First-principles data

β-Si3N4(0001) with 6.0 NH2 and 6.0 NH per nm², band of the antisymmetric Mo-C stretch of C bonded to Mo and O (3 modes per cell) at the reacting site after the step Mo(CO)6 → Mo(CO)5* + CO, 1.5 nm² cell | DFT-PBEsol (remark: not checked against measurements; the product may have lower forms; less sure, as it couples to atoms that were held) | infrared intensity (per cell, field normal to the surface): 0.8 km/mol
ZrC (#225), vacancy-assisted indium migration, substituting for C, as a complex with a vacant C site | RPBE on r²SCAN geometries (remark: the same calculation in r2SCAN missed its lab check) | activation energy of diffusion at a fixed vacancy concentration: 3.04 eV